In3Al2PSb4 (space group C2), -1.5% biaxial strain in the (001) plane by WC → harmonic mean of the directional hole effective masses 0.101 m_e
VCo6Ge (space group P4/mmm), -0.5% biaxial strain in the (001) plane by LDA → DOS within ~0.2 eV of E_F 1.401 states/eV per atom, spin polarisation in the vicinity of the Fermi level -18.81 %, largest local magnetic moment (spin contribution) 1.217 μB
BiSb3As4S4 (space group #8) by r2SCAN+D3(BJ) → average nearest-neighbor distance at the 4-coordinate S site 2.804 Å
Sr6In2O (space group Fm-3m), +1% uniaxial strain along [111] by MACE-MPA-0 (machine-learned potential) → volume 34 Å³/atom